DFT results

Compound; Symmetry; System; Theory; Result
BaPbZr2O6; P4/mmm; -; MACE-MPA-0 (machine-learned potential); volume 15 Å³ per atom
Mo2ReS8Zr; #156; -; PBE+D3(BJ); formation energy -0.9 eV per atom
Ta5NbN6; P-6; -; PET-OMAD-S (machine-learned potential); "shear modulus (Hill average) 176.2 GPa; Young's modulus (Hill average) 439.7 GPa; elastic constant C11 483.5 GPa; elastic constant C12 206.5 GPa; elastic constant C13 153.5 GPa; elastic constant C33 622.5 GPa"
GeHgIr4Mn2; #166; (0001) plane strained biaxially by +3%; DFT (PBE); magnetic moment 1.0 μB per atom